Computed values

* Pb4CdSeTe4 (#160): PET-OMat-S (machine-learned potential) energy of formation -0.41 eV per atom
* Al2CO (#216): SevenNet-l3i5+D3(BJ) (machine-learned potential) energy of formation -1.15 eV per atom
* Cd5Se2Te3 (#8): PBE (remark: doubtful: it includes the strain energy of another functional's geometry) energy of formation -0.52 eV per atom
* SnGe (#3): PBE energy of formation 0.16 eV per atom